First-principles data

Crystal  System  Theory  Remark  Result
gas-phase silylation TS for SnCl2 + SiH4 → Sn(SiH3)Cl + HCl  on the S = 0 spin surface  ωB97X-D3(BJ)  -  length of the forming H–Cl bond 1.50 angstrom; MBO(H···Cl) for the bond being formed 0.51
the reactant complex of the gas-phase silylation Al(CH3)2Cl + SiH2Cl2 → Al(SiHCl2)(CH3)2 + HCl  singlet  ωB97X-D3(BJ)  -  H–Cl separation for the bond created by the reaction 3.03 angstrom; Mayer bond order of the new H–Cl bond made by the reaction 0.00
the gas-phase reaction HCl + Si(OSiH3)3 → H + SiCl(OSiH3)3  second reactant: a molecular model of an E′ centre, which is a threefold Si with an unpaired electron; surface modeled: silica  ωB97X-D3(BJ)  -  H–Cl interatomic distance for the bond that reacts in the first reactant 1.28 angstrom; MBO of the reacting H–Cl bond in reactant 1 0.99
gas-phase TS for MoCl5 + Si(NH2)4 → Mo(NHSi(NH2)3)Cl4 + HCl  doublet path; second reactant: a molecular model of an amino group; surface modeled: silicon nitride  ωB97X-V  another of the model's groups binds in the highest saddle, which may lie too low  length of the forming H–Cl bond 1.76 angstrom; MBO(H···Cl) for the bond being formed 0.41
ScCl3···CH3CH(CH3)OH reactant complex on the gas-phase protonolysis pathway to Sc(CH3CH(CH3)O)Cl2 + HCl  singlet state  ωB97X-D3(BJ)  -  H–Cl separation for the bond created by the reaction 2.97 angstrom; Mayer bond order of the new H–Cl bond made by the reaction 0.00
the transition state of the gas-phase reaction MoOCl4 + SiF(OH)(OSiH3)2 → MoO(OSiF(OSiH3)2)Cl3 + HCl  singlet path; second reactant: a molecular model of a silanol beside a fluoride; surface modeled: silica  ωB97X-D3(BJ)  -  length of the forming H–Cl bond 1.54 angstrom; MBO(H···Cl) for the bond being formed 0.55
transition state for the protolysis reaction WCl5 + HN(CH3)2 → W(N(CH3)2)Cl4 + HCl in the gas phase  on the doublet potential energy surface  ωB97X-D3(BJ)  -  length of the forming H–Cl bond 1.40 angstrom; MBO(H···Cl) for the bond being formed 0.71
pre-reaction complex of the gas-phase protolysis BCl3 + HCOOH → BCl2OCHO + HCl  singlet state  ωB97X-D3(BJ)  -  H–Cl separation for the bond created by the reaction 2.05 angstrom; Mayer bond order of the new H–Cl bond made by the reaction 0.17
the gas-phase reaction HCl + cyclo[OSiH2OSiH2OSiH2OSiH2] → HOSiH2OSiH2OSiH2OSiH2Cl  second reactant: a molecular model of a siloxane ring of four Si; surface modeled: silica  ωB97X-D3(BJ)  -  H–Cl interatomic distance for the bond that reacts in the first reactant 1.28 angstrom; MBO of the reacting H–Cl bond in reactant 1 0.99; length of the reacting Si–O bond in the second reactant 1.63 angstrom; BO_Mayer(Si–O) of the reacting bond in reactant 2 1.12; Si Hirshfeld charge (reaction site, second reactant) 0.5 e
gas-phase MoOCl4···Si(OH)(CH3)(OSiH3)2 reactant complex leading to MoO(OSi(CH3)(OSiH3)2)Cl3 + HCl  singlet; second reactant: a molecular model of a silanol beside a methyl; surface modeled: a low-k organosilicate  ωB97X-D3(BJ)  -  H–Cl separation for the bond created by the reaction 2.62 angstrom; Mayer bond order of the new H–Cl bond made by the reaction 0.00
transition state of the gas-phase reaction HfCp2Cl2 + cyclo[NHSiH2NHSiH2] → Hf(cyclo[NSiH2NHSiH2])Cp2Cl + HCl  singlet path; second reactant: a molecular model of a silazane ring of two Si; surface modeled: silicon nitride  ωB97X-D3(BJ)  -  length of the forming H–Cl bond 1.47 angstrom; MBO(H···Cl) for the bond being formed 0.64
transition state for conversion of MoCl5 and CH3OH into Mo(CH3O)Cl4 and HCl by homogeneous vapor-phase protonolysis  on the doublet potential energy surface  ωB97X-D3(BJ)  -  length of the forming H–Cl bond 1.45 angstrom; MBO(H···Cl) for the bond being formed 0.64